* wurtzite AlN (P6₃mc), boron–magnesium complex (B_Al–Mg_Al), charge +1, spin 1, about Cs symmetry, nucleus: Mg with 4 N at 1.99 to 2.35 Å, part of the defect, 2.88 Å from the atom with the most spin: DFT-HSE06 ²⁵Mg quadrupolar coupling constant C_Q 23.3 MHz, quadrupole asymmetry parameter 0.26, site spin magnetisation (Voronoi-cell integration) 0.021 electrons, s-orbital spin population in the atom's PAW sphere -0.004 electrons, p-orbital spin population in the atom's PAW sphere 0.004 electrons, d-orbital spin population in the atom's PAW sphere 0.004 electrons
* alpha-Al₂O₃ (R3̄c), calcium–magnesium complex (Ca_Al–Mg_Al), charge -1, spin 1/2, about C1 symmetry, nucleus: Mg with 6 O at 1.91 to 2.21 Å, part of the defect, 1.99 Å from the atom with the most spin: PBEsol on HSE06 geometries ²⁵Mg quadrupolar coupling constant C_Q 6.91 MHz, site spin magnetisation (Voronoi-cell integration) -0.001 electrons
* Mg1 O1 (Fm3̄m), nitrogen–nitrogen complex (N_O–N_O), charge -1, spin 1/2, about D2h symmetry, nucleus: Mg with 5 O at 2.11 to 2.13 Å and 1 N at 2.12 Å, 2.12 Å from the atom with the most spin, mean of 4 alike: PBEsol on HSE06 geometries ²⁵Mg quadrupolar coupling constant C_Q -3.83 MHz, site spin magnetisation (Voronoi-cell integration) 0.015 electrons
* 4H-SiC, magnesium–oxygen complex (Mg_Si–Oᵢ), 4H polytype, charge -1, spin 1/2, on the quasi-cubic site of Si, about Cs symmetry, nucleus: Mg with 1 O at 1.94 Å and 4 C at 2.05 to 2.34 Å, part of the defect, 2.34 Å from the atom with the most spin: DFT-HSE06 ²⁵Mg quadrupolar coupling constant C_Q 19.1 MHz, quadrupole asymmetry parameter 0.11, site spin magnetisation (Voronoi-cell integration) 0.020 electrons, s-orbital spin population in the atom's PAW sphere -0.001 electrons, p-orbital spin population in the atom's PAW sphere -0.001 electrons, d-orbital spin population in the atom's PAW sphere 0.006 electrons
* hexagonal BN, carbon–magnesium complex (C_B–Mg_B), at the measured lattice, charge +1, spin 1/2, about C1 symmetry, nucleus: Mg with 4 N at 1.94 to 2.14 Å, part of the defect, 1.97 Å from the atom with the most spin: r²SCAN on HSE06 geometries ²⁵Mg quadrupolar coupling constant C_Q -8.32 MHz, site spin magnetisation (Voronoi-cell integration) 0.002 electrons